1. yttrium aluminum garnet (Y3Al5O12), Ce_Al center, on the 16a site with 6 O neighbours at a mean 1.92 Å: HSE (remark: a charge may not be stable; the carriers may be the host's own; not checked against measurements) minimum stable charge state -1 e
2. tetragonal ditantalum silicide in I4/mcm, free-standing wire, 0.83 nm across and running along [100],, 21 atoms per repeat, as Ta14Si7: PBEsol on rescaled r2SCAN geometries (remark: functionals differ widely on its moments) DOS at EF 0.482 states/(eV atom)
3. amorphous Al2O3 on amorphous In3GaZn2O8, O atom (bonded to 2 Al at 1.84 to 2.01 Å and 2 In at 2.06 to 2.29 Å; 4.4 Å from the defect's centre; 0.6 Å into the amorphous In3GaZn2O8 from the interface) at an O vacancy (charge +2; 1.2 Å into the amorphous Al2O3 from the interface) in a stack: PBEsol ΔSCF on HSE06 geometries (remark: atoms' shifts narrowly missed their lab check; one small model of the interface; includes a wider rearrangement of the stack) defect-induced shift in the O 1s binding energy of the same atom 1.17 eV, O 1s initial-state shift referenced to the same atom without the defect 0.98 eV, screening part of the defect-induced O 1s core-level shift (same atom, with vs. without the defect) 0.19 eV
4. hydroxylated m-HfO2(-111) (2.3 terminal OH and 2.3 μ-OH per nm²), band of the O-H stretch of OH bonded to Hf and Ru (one mode per cell) at the reacting site after the step O-H* + Ru(EtCp)(dmpd) → O-Ru(EtCp)* + Hdmpd (dmpd = 2,4-dimethylpentadienyl), 1.3 nm² cell: GGA-PBEsol (remark: not checked against measurements; the product may have lower forms) integrated IR absorption intensity per cell, polarised along the surface normal 2.1 km/mol
5. reaction SiF* → F* + Si* on Si-terminated tetragonal WSi2(112) precovered with 16.9 Si per nm², 1.24 nm² cell: harmonic transition-state theory on rev-vdW-DF2 (remark: this method missed its lab check on clean surfaces' barriers; the surface itself rearranges; the layer rearranges into a lower form than its reference; the layer has a lower arrangement that the search missed; counts from the reactant's rearranged layer) log10 of the forward rate constant in s⁻¹ at 200 °C -2.5, log10 of the forward rate constant in s⁻¹ at 300 °C 0.2, log10 of the forward rate constant in s⁻¹ at 400 °C 2.1
6. substitutional N on an O site with added H near the amorphous HfO2/amorphous InGa3Zn2O8 interface, 0.6 Å into the amorphous InGa3Zn2O8 from interface 1: TASK (remark: one site in one model; a metastable level in HSE06; the glass itself may hold the carrier; the passivant doesn't stay bonded at the defect; the same calculation in HSE06 missed its lab check) (+1/0) charge transition level above the a-InGa3Zn2O8 VBM 0.22 eV
7. Si(100)-(2×1), with one OH and one H on each dimer, and every OH on the same side of the row, C atom (in C7H6O; bonded to H and 2 C; one of 5 alike) of reacted benzaldehyde (inserted into a surface Si-Si bond), coverage 0.85 per nm²: PBEsol ΔSCF on r2SCAN+rVV10 geometries (remark: not checked against measurements; the surface is metastable, as it has a lower form; other products may be lower) core-level C 1s binding-energy shift (relative to C bonded to H and 2 C in gaseous benzaldehyde, a mean over 5 such atoms) -1.78 eV
8. amorphous In-Ga-Zn oxide (In:Ga:Zn = 2:1:1), O atom (bonded to 1 In, 1 Ga and 1 Zn; 3.74 Å from the defect) at an O vacancy holding one H (charge -1; as H on metal; the missing O was bonded to 1 In, 1 Ga and 1 Zn; nearest metals Ga at 1.5 Å, In at 1.8 Å, Zn at 2.1 Å, In at 3.6 Å and In at 3.6 Å): HSE06 on r2SCAN geometries (remark: such values missed their lab check; a learned potential made the glass; it may ionize in a larger cell; metals trap two of the electrons, and in HSE06 such forms are almost never as stable as charge +1) ¹⁷O quadrupole coupling constant (C_Q) 4.46 MHz
9. antipolar Pbca-ZrO2 with 6.25% of the host cations replaced by germanium and 6.25% by titanium, stress-free, one quasi-random Zr28Ge2Ti2O64 cell: GGA-PBEsol (remark: not checked against measurements) shortest axis of the pseudocubic unit cell 4.985 angstrom, length of the middle pseudocubic axis 5.046 angstrom, length of the longest pseudocubic cell edge 5.208 angstrom
10. α-cristobalite SiO2(101) with 4.9 Q³ silanols/nm², O atom (in C13H17O4Zr; bonded to C and Zr; accepting 2 H bonds from O) of the adsorbed product of the step O-Zr(MeCp)2(OMe)* + O3 → O-Zr(MeCp)(OMe)(MeCpO3)* (earlier: Zr(MeCp)2Me(OMe) binds at O-H and loses Me as CH4), coverage 0.61 per nm²: r2SCAN on r2SCAN+rVV10 geometries (remark: the product may have lower forms) Bader effective charge of oxygen in the ground state -1.23 e, QTAIM charge of O in the presence of the core hole, including the hole's charge -0.73 e, adsorbate Bader electron gain in the core-hole state (overstates charge transfer) 0.13
11. ligand redistribution WF6(g) + GeH4(g) → WHF5(g) + GeH3F(g): ωB97X-D3(BJ) first reactant's reacting W–F bond length 1.84 angstrom, MBO of the reacting W–F bond in reactant 1 1.09, Hirshfeld partial charge on the W atom of the first reactant 0.99 e, length of the germanium–hydrogen bond that reacts in the second reactant 1.53 angstrom, Ge–H Mayer bond order in the second reactant (reacting bond) 0.96, Hirshfeld charge at the Ge center of the second reactant 0.24 e
12. dissociation of adsorbed CH3C(O)O into adsorbed CH2C(O)O and H on Pt(111): harmonic transition-state theory on r2SCAN+rVV10//rev-vdW-DF2 (remark: the same calculation in rev-vdW-DF2 missed its lab check on barriers) log10 of the forward rate constant in s⁻¹ at 200 °C -0.7, log10 of the forward rate constant in s⁻¹ at 300 °C 1.5, log10 of the forward rate constant in s⁻¹ at 400 °C 3.1, common logarithm of the rate constant of the back reaction in s⁻¹ per site, at 300 °C and unit coverages 4.8
13. ordered Hf0.5Zr0.5O2 in Pc, nearest-neighbor Y_Zr–La_Zr pair, polar orthorhombic phase, Hf and Zr in alternate (001) planes, charge -1, spin 1/2, about C1 symmetry, nucleus: O with 1 O at 2.12 Å, 2 Hf at 2.18 to 2.26 Å, 1 Zr at 2.21 Å and 1 Y at 2.38 Å, 2.12 Å from the atom with the most spin: HSE (remark: this charge is never the stable one) PAW-sphere p spin population of the atom 0.323 electrons
14. elementary step *H2O2 → 2 *OH on Ir(111) in the presence of 2.9 preadsorbed CH2CHCH2 species per nm², 1.03 nm² cell: harmonic transition-state theory on optB88-vdW//rev-vdW-DF2 (remark: the same calculation in rev-vdW-DF2 missed its lab check on clean surfaces' barriers; any barrier to entering the layer is left out) log₁₀ of the reaction probability per gas-surface collision at 300 °C, without blocking by the layer 0.0
15. amorphous In-Ga oxide (In:Ga = 2:1), In atom (neighbours O at 2.06, 2.11, 2.15, 2.37 and 2.57 Å; H at 1.85 Å; nearest metal Ga at 3.28 Å; 1.85 Å from the defect) at interstitial H (charge -1; as H on metal; nearest metals In at 1.9 Å, In at 1.9 Å, Ga at 2.6 Å, In at 3.2 Å and Ga at 3.3 Å): HSE06 ΔSCF on r2SCAN geometries (remark: not checked against measurements; a learned potential made the glass; usually not the lowest form at this charge; includes a lasting rearrangement of the glass; without the cell's charged background, about 0.2 eV higher per unit of positive charge) In 3d core-level binding energy shift relative to the In average in the defect-free film -0.29 eV
16. H adatom on Rh(211) with a preadsorbed methylcyclopentadienyl coverage of 2.2 nm⁻², 1.78 nm² cell: rev-vdW-DF2 minimum adsorbate–surface H–Rh distance 1.75 angstrom